DFT results

clean Si(100)-p(2×2) with buckled dimers, surface Si atom (bonded to 3 Si, and to I of the adsorbate; 0.4 Å below the adsorbate-free surface's top heavy atom; one of 2 alike) beside reacted SiH2I2 (split into H2ISi (on Si) and I (on Si)), areal coverage of 0.85 per square nanometer | HSE06 ΔSCF on r2SCAN+rVV10 geometries (remark: its lab check passed, but had no case like this; other products may be lower) | Si 2p3/2 XPS peak position on a binding-energy scale zeroed at the adsorbate-free surface's vacuum level and calibrated with one measured line: 105.02 eV | Si 2p3/2 relative binding energy (substrate line set to zero): 0.73 eV